First-principles data

Within r2SCAN, orthorhombic Ga4RhRu3 (Pmmm) is found to have a mean Bader basin volume (Ru) of 16.2 Å³, a mean Bader basin volume (Rh) of 16.2 Å³ and a mean Bader basin volume (Ga) of 10.7 Å³.
Within r2SCAN+rVV10, orthorhombic At2SnSr3 (Immm) is found to have a nearest neighbours (Sr–Sn) of 3.23 Å and a nearest neighbours (Sr–At) of 3.42 Å.
Within r2SCAN+U, monoclinic O4VZn2 (C2/m) is found to have a magnetisation of 0.16 T.
Within r2SCAN+rVV10, monoclinic Ca3Cl8In2 (C2/m) is found to have a nearest neighbours (Ca–Cl) of 2.70 Å and a nearest neighbours (In–Cl) of 3.03 Å.
Within HSE06, cubic CeCl8Rb6 (Fm-3m) is found to have a computed least direct gap of 0.30 eV.
rhombohedral SSn2Te (R-3m) was studied in HSE06, where its computed band gap equals 0.00 eV.
orthorhombic B6Gd2Re (Pbam) was studied in r2SCAN, where its magnetisation equals 1.63 T and its spin polarisation at Fermi level equals -1 %.
Within r2SCAN+rVV10, the 121Sb Mössbauer spectrum of monoclinic F2SbV (C2/m) is found to have an isomer shift against InSb (Sb) of -3.86 mm/s, a quadrupole coupling (Sb) of 8.11 mm/s, a field gradient Vzz (Sb) of -18.5 ×10²¹ V/m² and a field gradient's asymmetry (Sb) of 0.12.
trigonal CeCl6Fr2 (P-3m1) was studied in r2SCAN+U, where its formation energy equals -2.31 eV/atom.
Within r2SCAN, monoclinic Ca2H2O6S (C2/c) is found to have an elastic constant (C46) of -1.8 GPa.
TlOs(SO4)2 (C2/m) was studied in r2SCAN, where its nearest neighbours (S–O) equals 1.45 Å, its nearest neighbours (Os–O) equals 2.04 Å and its nearest neighbours (Tl–O) equals 2.98 Å.
Within r2SCAN+U shifted to the HSE06 gap, monoclinic FeMoO8Sr4 (C2/m) is found to have a computed onset above band gap of 1.06 eV, an onset of direct absorption at 10 per μm of 2.29 eV, a direct absorption at 589 nm of 0.11 per μm and an efficiency of an ideal solar cell 0.5 μm thick by direct absorption of 7.7 %.
monoclinic As2NiSr2 (C2/m) was studied in r2SCAN, where its permittivity at 633 nm (ε1) equals 4.2 and its permittivity at 633 nm (ε2) equals 12.
monoclinic Al3Ba3In8 (C2/m) was studied in r2SCAN, where its formation energy equals -0.38 eV/atom.
Within r2SCAN, Ca3Ga2Sn4 (C2/m) is found to have a formation energy of -0.48 eV/atom.
orthorhombic Cs2Mn3S4 (Ibam) was studied in r2SCAN, where its Curie Weiss temperature equals -1620 K.
Within r2SCAN, monoclinic Ge2IrRhTa2 (Pm) is found to have an electrons per atom (filled shells, Ta 5d) of 3.8, a band centre from the valence band top (filled shells, Ta 5d) of -2.27 eV, an electrons per atom (filled shells, Rh 4d) of 8.2, a band centre from the valence band top (filled shells, Rh 4d) of -3.18 eV, an electrons per atom (filled shells, Ir 5d) of 7.9 and a band centre from the valence band top (filled shells, Ir 5d) of -3.33 eV.
rhombohedral Br8CeCo2Cs (R-3) was studied in r2SCAN+U+rVV10 shifted to the HSE06 gap, where its refractive index at long wavelengths equals 1.76, its electronic permittivity equals 3.10, its refractive index at 589 nm equals 1.79, its birefringence at long wavelengths equals 0.022, its birefringence at 589 nm equals 0.025 and its Abbe number equals 40.
monoclinic Ca2K3O6U (C2/m) was studied in r2SCAN+U shifted to the HSE06 gap, where its onset of direct absorption at 1 per μm equals 4.15 eV, its computed onset above band gap equals 0.12 eV, its onset of direct absorption at 10 per μm equals 5.82 eV, its direct absorption at 589 nm equals 0.00 per μm and its efficiency of an ideal solar cell 0.5 μm thick by direct absorption equals 0.0 %.
monoclinic In2Mg (P2/m) was studied in r2SCAN, where its mean Bader basin volume (Mg) equals 8.5 Å³ and its mean Bader basin volume (In) equals 31.4 Å³.
RhPd2PtGe2 (Pmc21) was studied in r2SCAN, where its formation energy equals -0.49 eV/atom.
tetragonal As2Pd9Sr (I41/amd) was studied in r2SCAN, where its interband ε2 (0.5 eV) equals 87, its interband ε2 (0.75 eV) equals 56, its interband ε2 (1 eV) equals 40, its interband ε2 (1.25 eV) equals 34, its interband ε2 (1.5 eV) equals 30 and its interband ε2 (2 eV) equals 22.
Within r2SCAN, TiMn2B4 (Immm) is found to have a states at the Fermi level per eV per atom of its element (Ti 3d) of 0.47, a states at the Fermi level per eV per atom of its element (Mn 3d) of 0.52 and a states at the Fermi level per eV per atom of its element (B 2p) of 0.071.
orthorhombic Rh2Sn7Sr3 (Cmmm) was studied in r2SCAN, where its wavelength (dip in reflectance) equals 500 nm and its reflectance (dip in reflectance) equals 44 %.